Simulation summary

A surface O atom (bonded to 2 Hf, and to Si of the adsorbate; 0.6 Å below the adsorbate-free surface's top heavy atom) beside reacted SiI4 (split into I3Si (on Hf and O) and I (on Hf)) on HfO2(-111) (monoclinic, hydroxylated, 2.3 terminal OH nm⁻² + 2.3 bridging OH nm⁻²) (0.76 nm⁻² coverage) was studied in PBEsol ΔSCF on r2SCAN+rVV10 geometries (remark: its lab check passed, but had no case like this; other products may be lower), where its binding energy Eb of the oxygen 1s level with respect to the vacuum level of the surface without adsorbates (calibrated to one measured line) equals 536.59 eV and its O 1s relative binding energy (substrate line set to zero) equals 1.24 eV.